Simulation summary

| crystal | space group | functional | total magnetic moment per atom [Bohr magnetons per atom] |
|---|---|---|---|
| triclinic MnSe5F | P1 | rev-vdW-DF2 | 0.68 |